Computed values

Crystal & Symmetry & System & Theory & Result \\
\hline
Hf$_{2}$Ta$_{2}$Al$_{3}$ (11$\bar{2}$0) & #191 & - & DFT-r2SCAN & workfunction 4.41 eV \\
La$_{4}$Nb$_{3}$VO$_{16}$ & #81 & - & r²SCAN+rVV10 & total magnetic moment per atom 0.00 μ_B/atom \\
Ni$_{3}$(PO$_{4}$)(P$_{2}$O$_{7}$) & #14 & - & DFT-HSE06 & computed band-gap energy 1.76 eV \\
Cs$_{2}$Te & #62 & - & HSEsol & volume per atom 50.7 Å³ per atom \\
MgZn2BeO4 & I-42m & (102) surface & DFT-r2SCAN & IP 6.03 eV \\
MgZnSnO$_{4}$ & #74 & - & DFT-HSE06 & computed minimum direct band gap 3.98 eV; mass per unit volume 5.63 g/cm³; ΔE vs. competing phases -10 meV per atom \\
MgAl$_{2}$SiN$_{4}$ & #31 & - & DFT-HSE06 & computed band-gap energy 5.68 eV \\
Ni$_{2}$CrSe$_{4}$ & #74 & - & DFT-r2SCAN & maximum on-site magnetic moment 2.75 μB; saturation magnetisation μ_0M_s 0.21 T; unsigned degree of spin polarisation at E$_{F}$ 56 %; FM stabilisation energy against the most favourable competing order 18 meV per magnetic atom \\